crystal; space group; functional; result
NaEu2Se3; Immm; r²SCAN+rVV10; volume 27.0 Å³/atom
Sm5Rh4; Pnma; r²SCAN; "states at the Fermi level per eV per atom of its element (Sm 5d) 0.45; states at the Fermi level per eV per atom of its element (Rh 4d) 0.19"
Bi3 Mg2 Ni3 V1; Cc; r²SCAN; "electron density of states mass 5.4 m_e; effective density of conduction states at 300 K 3.2e+20 per cm³; distance to the next conduction band of its spin 0.01 eV; hole mass 1.0 m_e; hole density of states mass 1.7 m_e; effective density of valence states at 300 K 5.3e+19 per cm³"
Au3 Ba1 Si2; C2/m; r²SCAN; "reflectance (450 nm) 42 %; reflectance (550 nm) 49 %; reflectance (633 nm) 54 %; reflectance (650 nm) 55 %"